DFT results

r²SCAN+rVV10 with HSE06 band edges run on ZnGeN₂(100) (Pna2₁)/6H SiC(0001)B finished: VBO (film − the substrate) = -0.08 eV, CBO (film − the substrate) = 0.27 eV
DD-RSH-CAM run on orthorhombic Sb2Se3 (Pnma), F on Se's site, site 4c at 0.24 0.25 0.23 (remark: The perfect crystal gains by a distortion that a defect or a carrier set off in another calculation, so it is probably unstable at 0 K, and these numbers are for the undistorted form) finished: (-/+) CTL above the VBM = 0.70 eV, (-/+) CTL below the CBM = 0.28 eV